Simulation summary

| Crystal | Symmetry | System | Theory | Surface energy [J/m2] |
|---|---|---|---|---|
| chalcopyrite BeSiP2(110) surface | - | - | r2SCAN | 1.21 |
| epsilon-Fe3C(0001) surface | - | - | r2SCAN | 2.52 |
| Sr3SiO5(112) surface | I4/mcm | - | r2SCAN | 1.05 |
| TiMnPt2 | P4/mmm | (001) surface | r2SCAN | 1.82 |
| cuprokalininite (CuCr2S4) | - | (310) slab | r2SCAN | 0.90 |
| Hf3MnN(023) surface | Cmcm | - | r2SCAN | 2.10 |
| LiH2AsO4(011) surface | Pna21 | - | r2SCAN | 0.43 |
| Mn3Pt(30-31) surface | P63/mmc | - | r2SCAN | 1.68 |
| BaIr2In3(110) surface | Cmcm | - | r2SCAN+rVV10 | 1.05 |
| LiFe6Ge5(0001) surface | R-3m | - | r2SCAN | 1.33 |
| Sr(OH)Cl(11-20) surface | P63mc | - | r2SCAN | 0.51 |
| ScPd15Pb4(112) surface | P4/mmm | - | r2SCAN | 1.36 |